Computed values

- ordered Hf0.5Ti0.5Si (010) surface (space group P21/m), 5.6 Å thick film: DFT-PBE γ_surf 1.8 J/m2
- θ-NTa (11-20) surface (space group P-6m2), 8.8 Å thick film: PET-MAD-S 1.6 (machine-learned potential) γ_surf 3.3 J/m2
- trigonal Te (10-11) surface (space group P3221), 14.8 Å thick film: LAK (remark: doubtful: it includes the strain energy of another functional's geometry) γ_surf 0.2 J/m2
- In2Te5 (space group I4/m), (100) surface, 12.0 Å film: DFT-PBE (remark: doubtful: it includes the strain energy of another functional's geometry) γ_surf 0.1 J/m2
- D023 Al3Zr (100) surface, 4.0 Å thick film: DFT-PBE γ_surf 1.7 J/m2
- CoNi2Pd (010) surface (space group C2/m), 7.8 Å thick film: EAM (force field) γ_surf 1.9 J/m2
- BaSn3 (space group P63/mmc), (0001) surface, 5.4 Å film: DFT-PBEsol γ_surf 0.5 J/m2
- InSe (010) surface (space group Pnnm), 16.6 Å thick film: PBE+D3(BJ) (remark: doubtful: it includes the strain energy of another functional's geometry) γ_surf 0.7 J/m2
- B6Ca (110) surface (space group Pm-3m), 5.8 Å thick film: MACE-MPA-0 (machine-learned potential) γ_surf 2.4 J/m2
- ordered TaW0.5Mo0.5N2 (010) surface (space group Cm), 6.1 Å thick film: DFT-PBEsol γ_surf 1.4 J/m2
- Al2O3 (0001) surface (space group P3121), 8.3 Å thick film: DFT-PBEsol γ_surf 1.5 J/m2; vs measured: Al2O3 (phase not stated): mean surface energy 0.905 J/m² (polycrystal)
- Cl2MgNa4Te2 (100) surface (space group I4/mmm), 5.9 Å thick film: DFT-r2SCAN γ_surf 0.1 J/m2
- AlB2N3 (100) surface (space group I-4m2), 6.8 Å thick film: PW91 (remark: doubtful: it includes the strain energy of another functional's geometry) γ_surf 2.0 J/m2
- AlAsGaN (11-20) surface (space group P3m1), 3.6 Å thick film: DFT-PBE (remark: doubtful: it includes the strain energy of another functional's geometry) γ_surf 0.2 J/m2
- ordered Ge0.5Si0.5O2 (110) surface (space group I41md), 6.5 Å thick film: MACE-MPA-0+D3(BJ) (machine-learned potential) γ_surf 1.4 J/m2
- L12 Ni3Pt (111) surface, 6.3 Å thick film: DFT-r2SCAN (remark: doubtful: it includes the strain energy of another functional's geometry) γ_surf 1.9 J/m2
- β-N4Si3 (0001) surface, 5.8 Å thick film: DFT (LDA) (remark: doubtful: it includes the strain energy of another functional's geometry) γ_surf 3.0 J/m2; vs measured: N4Si3 (phase not stated): mean surface energy 1.8 J/m² (clean powder)
- ordered Hf0.5Ti0.5C (10-10) surface (space group R-3m), 3.7 Å thick film: PET-OMat-S (machine-learned potential) γ_surf 2.7 J/m2
- wurtzite GaN (10-10) surface, 11.2 Å thick film: MS2 (remark: doubtful: it includes the strain energy of another functional's geometry) γ_surf 1.9 J/m2
- GaO6Sr2Ta (100) surface (space group I4/m), 8.3 Å thick film: DFT-PBEsol γ_surf 1.3 J/m2
- ordered NaCl0.5Br0.5 (11-20) surface (space group R-3m), 8.0 Å thick film: DFT (LDA) γ_surf 0.4 J/m2
- Mo2NbW (010) surface (space group Cmm2), 9.1 Å thick film: PET-MAD-S 1.6 (machine-learned potential) γ_surf 2.9 J/m2
- HfTiN (space group Pmn21), (100) surface, 4.7 Å film: PBE+rVV10L (remark: doubtful: it includes the strain energy of another functional's geometry) γ_surf 2.6 J/m2
- As2Mn2Sr (11-20) surface (space group P-3m1), 5.9 Å thick film: DFT-r2SCAN (remark: not the ground state; doubtful: it includes the strain energy of another functional's geometry) γ_surf 0.7 J/m2
- γ-CuTi (100) surface, 10.9 Å thick film: DFT-PBE γ_surf 2.0 J/m2
- wurtzite AlP (10-10) surface (space group P63mc), 13.4 Å thick film: DFT-r2SCAN γ_surf 0.9 J/m2
- ordered Sb2Se1.5Te1.5 (010) surface (space group C2/m), 4.2 Å thick film: PET-OMAD-S+D3(BJ) (machine-learned potential) γ_surf 0.5 J/m2
- CoFeNi (010) surface (space group Imm2), 5.3 Å thick film: MACE-MPA-0 (machine-learned potential) γ_surf 2.4 J/m2
- HfO4Sn (010) surface (space group Cmmm), 3.4 Å thick film: DFT-PBEsol (remark: doubtful: it includes the strain energy of another functional's geometry) γ_surf 2.1 J/m2
- LaMg2Ni (001) surface (space group Cmcm), 8.2 Å thick film: DFT (LDA) (remark: doubtful: it includes the strain energy of another functional's geometry) γ_surf 1.1 J/m2
- Ge3SSeTe (010) surface (space group Cm), 5.9 Å thick film: DFT-PBEsol γ_surf 0.4 J/m2
- ordered Sn0.5Ge0.5O2 (100) surface (space group Cmmm), 13.1 Å thick film: DFT-PBE γ_surf 1.0 J/m2